{"formula": "InCrO2", "sg": "R-3m", "xc": "HLE17", "calculated energy gap [eV]": 0.00}
{"formula": "SnLi₂K₂Te₄", "sg": "#42", "case": "biaxially strained by +2.4% in the (001) plane", "xc": "HSE06", "calculated energy gap [eV]": 1.84}
{"formula": "CaRuO4", "sg": "I41/a", "case": "+1% biaxial strain in the (001) plane, other dimensions held", "xc": "PBEsol", "remark": "doubtful: the gap is so narrow that the bands may be crossed or inverted", "calculated energy gap [eV]": 0.11}
{"formula": "BeCN2", "sg": "I-4m2", "case": "+1.5% biaxial strain in the (001) plane", "xc": "HSE06", "calculated energy gap [eV]": 5.09}